Calculated properties

| compound | case | method | remark | per-antisite average segregation energy relative to a bulk RhAl substitutional site (negative values favour segregation) [eV] |
|---|---|---|---|---|
| Al-site Rh at a CsCl-type RhAl asymmetrical GB (Σ75, (3 -4 0)/(2 -11 10), 52.2°) | most stable configuration found, antisite areal density 1.5 nm⁻² | RPBE | not checked against measurements | -1.52 |